- Pb2SnBr2I4 [P3m1], neutral vacant lead site (Va(Pb)) (next to 3 Br and 3 I), 36-atom simulation cell: HSEsol calculated widest gap in the density of states around E_F 2.410 eV, calculated ε(lowest unoccupied) − ε(highest occupied) 0.000 eV, net spin magnetization integrated over the cell 1.984 μ_B, largest local spin magnetic moment μ_spin 0.217 μ_B
- calcite-type ScBO3 [R-3c]: DFT-LDA calculated widest gap in the density of states around E_F 4.008 eV, calculated ε(lowest unoccupied) − ε(highest occupied) 4.008 eV
- Zn2Ga3AlO8 [R-3m]: HSE06@PBE calculated widest gap in the density of states around E_F 4.684 eV, calculated ε(lowest unoccupied) − ε(highest occupied) 4.684 eV
- Ga4Te2SeS [P3m1]: HSE06 hybrid DFT calculated widest gap in the density of states around E_F 1.096 eV, calculated ε(lowest unoccupied) − ε(highest occupied) 1.096 eV